First-principles data

When a surface Hf atom (bonded to 6 O, and to C of the adsorbate; 0.8 Å below the adsorbate-free surface's top heavy atom) beside intact adsorbed AlMe3 on pristine monoclinic HfO$_{2}$($\bar{1}$11) (surface concentration Γ = 0.76 nm⁻²) is calculated with HSE06 ΔSCF on r²SCAN+rVV10 geometries (remark: its lab check passed, but had no case like this; less sure for a transition metal in a compound), the E$_{B}$(Hf 4f7/2) − E$_{B}$(substrate Hf 4f7/2) is 0.04 eV.